Simulation summary

compound; symmetry; system; method; result
Ag2GeTe4Zn; I-42m, tetragonal; -; PBEsol; "D(E) averaged from about 0.4 eV below to about 0.4 eV above E_F 0.221 states/eV per atom; highest phonon frequency at q = 0 for the cell used in the calculation 216.6 cm^-1"
Pt10InSn; C2/m; -; HSE06; "D(E) averaged from about 0.4 eV below to about 0.4 eV above E_F 0.612 states/eV per atom; highest phonon frequency at q = 0 for the cell used in the calculation 189.9 cm^-1; enthalpy of mixing ΔH_mix from the C2/m end members Pt5In and Pt5Sn -2.854 meV/atom"
Ni8PdPt; P4/m, tetragonal; -; r2SCAN+rVV10; "D(E) averaged from about 0.4 eV below to about 0.4 eV above E_F 1.178 states/eV per atom; spin polarization near E_F -73.70 %; largest local magnetic moment (spin contribution) 0.787 Bohr magnetons"
n = 3 Ruddlesden-Popper Ba4O10Pb3; -; -; PBEsol; "D(E) averaged from about 0.4 eV below to about 0.4 eV above E_F 0.482 states/eV per atom; G_VRH 56.99 GPa; VRH-averaged elastic modulus E 145.1 GPa; elastic constant C11 201.9 GPa; elastic constant C12 50.01 GPa; elastic constant C13 62.32 GPa"
AlCo4Si3; Im-3m, cubic; -; PBEsol+SOC; "D(E) averaged from about 0.4 eV below to about 0.4 eV above E_F 0.559 states/eV per atom; largest local magnetic moment (spin contribution) 0.651 Bohr magnetons; highest atom-resolved orbital moment m_L in absolute value 0.018 Bohr magnetons"
C6Nb2Si3Ta; P3m1, trigonal; -; MN12-SX; D(E) averaged from about 0.4 eV below to about 0.4 eV above E_F 0.229 states/eV per atom
Nb3NiPd2Ti6; Cmmm, orthorhombic; shear strain of +3.38% between the [100] and [001] directions; optB86b-vdW; D(E) averaged from about 0.4 eV below to about 0.4 eV above E_F 1.069 states/eV per atom
Al3CHf6N2; C2/m, monoclinic; -; HSE06; "D(E) averaged from about 0.4 eV below to about 0.4 eV above E_F 0.243 states/eV per atom; highest phonon frequency at q = 0 for the cell used in the calculation 653.4 cm^-1"
AsCuSr; P-6m2, hexagonal; -; PBEsol; D(E) averaged from about 0.4 eV below to about 0.4 eV above E_F 0.249 states/eV per atom
GeZr2; P4/nmm, tetragonal; -; optPBE-vdW; D(E) averaged from about 0.4 eV below to about 0.4 eV above E_F 0.744 states/eV per atom
AlNbV2; I4/mmm, tetragonal; -; PBEsol; "D(E) averaged from about 0.4 eV below to about 0.4 eV above E_F 0.840 states/eV per atom; G_VRH 56.64 GPa; VRH-averaged elastic modulus E 152.1 GPa; highest phonon frequency at q = 0 for the cell used in the calculation 358.5 cm^-1; enthalpy of mixing ΔH_mix from the P4/mmm end members V3Al and Nb3Al 56.95 meV/atom; ν (Hill average) 0.343"
Mo3S4Te4Ti; P3m1, trigonal; uniaxially strained by -1% along [11-20]; r2SCAN; D(E) averaged from about 0.4 eV below to about 0.4 eV above E_F 0.317 states/eV per atom
Ni4CuAgAl6; C2/m; -; LDA; D(E) averaged from about 0.4 eV below to about 0.4 eV above E_F 0.313 states/eV per atom
C2TaTi; P4mm, tetragonal; -; optB88-vdW; D(E) averaged from about 0.4 eV below to about 0.4 eV above E_F 0.296 states/eV per atom
Mo2N4TaW; Amm2, orthorhombic; -; r2SCAN; "D(E) averaged from about 0.4 eV below to about 0.4 eV above E_F 0.413 states/eV per atom; highest phonon frequency at q = 0 for the cell used in the calculation 626.5 cm^-1; enthalpy of mixing ΔH_mix from the P-6m2 end members Mo3WN4 and Ta3WN4 -8.100 meV/atom"
Co2NiP6Si3; C2, monoclinic; pressurized to 8 GPa; r2SCAN+rVV10; D(E) averaged from about 0.4 eV below to about 0.4 eV above E_F 0.421 states/eV per atom